First-principles data

When W(s) formation from WCl₆(g) and 3 HCOOH(g) with 3 CO₂(g) and 6 HCl(g) as by-products is calculated with r²SCAN+rVV10//rev-vdW-DF2 (remark: this method missed its lab check, putting depositions too far uphill), the electronic contribution to the reaction energy is 1.36 eV, the thermodynamic driving force as ΔG of reaction at 200 °C, each gas at 1 bar is -2.35 eV, the thermodynamic driving force as ΔG of reaction at 300 °C, each gas at 1 bar is -3.01 eV and the thermodynamic driving force as ΔG of reaction at 400 °C, each gas at 1 bar is -3.66 eV.
When the reaction Mo(C6H6)2(g) + 13 NH3(g) → MoN(s) + 12 HCN(g) + 39/2 H2(g) is calculated with rev-vdW-DF2 (remark: this method missed its lab check, putting depositions too far uphill), the electronic contribution to the reaction energy is 24.03 eV, the thermodynamic driving force as ΔG of reaction at 200 °C, each gas at 1 bar is 8.28 eV, the thermodynamic driving force as ΔG of reaction at 300 °C, each gas at 1 bar is 5.92 eV and the thermodynamic driving force as ΔG of reaction at 400 °C, each gas at 1 bar is 3.52 eV.
When the deposition of ScSi(s) from ScI₃(g) and 5/4 Si₂H₆(g), releasing 3/2 SiI₂(g) and 15/4 H₂(g) is calculated with optB88-vdW//rev-vdW-DF2 (remark: this method missed its lab check, putting depositions too far uphill), the electronic contribution to the reaction energy is 2.03 eV, the thermodynamic driving force as ΔG of reaction at 200 °C, each gas at 1 bar is 0.33 eV, the thermodynamic driving force as ΔG of reaction at 300 °C, each gas at 1 bar is 0.02 eV and the thermodynamic driving force as ΔG of reaction at 400 °C, each gas at 1 bar is -0.30 eV.
We ran rev-vdW-DF2 on the reaction Ru(acac)3(g) + 7/3 BH3(g) → Ru(s) + 7/3 BH2OC(CH3)(CHC(CH3)(O))(g) + 4/3 C2H4(g) + 2/3 CO2(g) + 5/6 H2(g) (acac: acetylacetonate) (remark: this method missed its lab check, putting depositions too far uphill) and found that its electronic contribution to the reaction energy is -4.31 eV, its thermodynamic driving force as ΔG of reaction at 200 °C, each gas at 1 bar is -5.58 eV, its thermodynamic driving force as ΔG of reaction at 300 °C, each gas at 1 bar is -5.84 eV and its thermodynamic driving force as ΔG of reaction at 400 °C, each gas at 1 bar is -6.10 eV.
We ran RPBE//rev-vdW-DF2 on the reaction Cu(P(CH3)3)Cp(g) + 17/2 H2O2(g) → Cu(s) + P(CH3)3(g) + CO2(g) + 4 CO(g) + 11 H2O(g) (remark: this method missed its lab check, putting depositions too far uphill) and found that its electronic contribution to the reaction energy is -23.66 eV, its thermodynamic driving force as ΔG of reaction at 200 °C, each gas at 1 bar is -29.22 eV, its thermodynamic driving force as ΔG of reaction at 300 °C, each gas at 1 bar is -30.30 eV and its thermodynamic driving force as ΔG of reaction at 400 °C, each gas at 1 bar is -31.34 eV.
We ran rev-vdW-DF2 on the deposition reaction MoCl₄ + 3 SiH₃CH₃ → MoSi₂ + SiCl₄ + 3 H₂ + 3 CH₄ (solid MoSi₂, all other species gaseous) (remark: this method missed its lab check, putting depositions too far uphill) and found that its electronic contribution to the reaction energy is -5.23 eV, its thermodynamic driving force as ΔG of reaction at 200 °C, each gas at 1 bar is -6.23 eV, its thermodynamic driving force as ΔG of reaction at 300 °C, each gas at 1 bar is -6.45 eV and its thermodynamic driving force as ΔG of reaction at 400 °C, each gas at 1 bar is -6.67 eV.